CSi4 [#160], (11-20) facet, 5.2 Å film; PET-OMat-S (machine-learned potential); γ_surf: 0.97 J m-2